## sodium ferrate (Na2FeO4) in No. 63
r2SCAN+U results
B/G: 2.25
longitudinal sound velocity: 4.94 km/s
shear-wave speed cs: 2.61 km/s
average speed of sound: 2.91 km/s
Debye temperature (ΘD): 365 K
κph,min: 1.0 W/(m·K)

## MgNi4Si6 in No. 121
r²SCAN results
maximum ρλ over the transport axes: 28.7 ×10⁻¹⁶ Ω m²

## V3Zn4 in No. 11
r²SCAN results
D(EF): 0.42 per eV per atom

## C2GeTa4Zn in No. 187
r²SCAN results
shear modulus: 96.5 GPa
E-modulus: 250 GPa
Poisson's ratio ν: 0.29
ρ_calc: 13 g/cm³
bulk modulus −V(∂P/∂V): 201 GPa
A^U: 0.82

## CuGe3Ir4Y2 in No. 115
r²SCAN results
absorption cross section per particle volume (C_abs/V) for a small sphere immersed in water, 400 to 700 nm: 16 μm²/μm³
absorption cross section per particle volume (C_abs/V) for a small sphere immersed in water, 700 to 1350 nm: 5.0 μm²/μm³

## La3S2Sb in No. 71
r2SCAN+rVV10 results
spectral extent of optical hyperbolicity: 0.00 eV
mean ε2 over 800–2500 nm (interband only, no Drude term): 3.6

## Y2Au4Zn3 in Cmce
r²SCAN results
interband part of Im ε(ω) at a photon energy of 0.5 eV: 102
interband part of Im ε(ω) at a photon energy of 0.75 eV: 73
interband part of Im ε(ω) at a photon energy of 1 eV: 47
interband part of Im ε(ω) at a photon energy of 1.25 eV: 32
interband part of Im ε(ω) at a photon energy of 1.5 eV: 26
interband part of Im ε(ω) at a photon energy of 2 eV: 17

## Ag6AlZn12 in No. 148
r²SCAN results
ħω_p: 4.45 eV
root-mean-square Fermi velocity: 8.05 ×10⁵ m/s
product of resistivity and mean free path: 21.7 ×10⁻¹⁶ Ω m²
minimum unscreened plasma frequency: 4.39 eV
maximum Drude plasma frequency: 4.57 eV
figure of merit ρλ along the optimal transport axis: 21.3 ×10⁻¹⁶ Ω m²